{"formula": "Al2GaSb3", "sg": "No. 119", "xc": "r2SCAN meta-GGA", "remark": "without LO-TO splitting", "highest phonon wavenumber at q = 0 (without LO–TO splitting) [cm^-1]": 340}